Calculated properties

Crystal	Space group	Theory	E_f [eV/atom]
Au4SiSe4	I-42m, No. 121	r2SCAN+rVV10	-0.14
thallium barium telluride (Tl4BaTe7)	P4/mbm, No. 127	r2SCAN+rVV10	-0.54
ordered CoSb2.25As0.75	R3, No. 146	r2SCAN+rVV10	-0.16
ScTiPd3 intermetallic	I4mm, No. 107	r2SCAN	-0.75
gadolinium bismuth iron oxide (GdBiFe2O6)	Pmc21, No. 26	r2SCAN	-2.11
PtCoLaCaO6	Pc, No. 7	r2SCAN	-2.10
monoclinic aluminum niobate	-	r2SCAN	-3.09
Sc4As3Se	Pm-3m	r2SCAN	-1.69